Computed values

Crystal, Space group, Case, Theory, Remark, DOS within ~0.2 eV of E_F [states/eV per atom], Fermi-surface average of v_F [10⁵ m/s]
HgSnBi₂, "Fm-3m, no. 225", at 1.5 GPa, HLE17, doubtful, 0.658, 8.020